Computed values

Within vdW-DF-cx, Au10SnGe in P-1 is found to have a density of states within about 0.4 eV of the Fermi level of 0.324 states/eV per atom. tungsten dioxide in Fm-3m ((001)-plane biaxial strain: -0.5%) was studied in r2SCAN meta-GGA, where its lowest optical phonon at the zone centre (negative if imaginary) equals -230.6 cm⁻¹. Within DFT-LDA, IrCo2Al3 in P4/mmm is found to have a density of states within about 0.4 eV of the Fermi level of 0.420 states/eV per atom and a largest spin moment on one atom of 0.001 μB. Within DFT (PBEsol), MnCoNi$_4$ in Pmm2 is found to have a longitudinal speed of sound in a polycrystal of 5.894 km/s, a transverse speed of sound in a polycrystal of 3.376 km/s and an elastic Debye temperature of 509.1 K.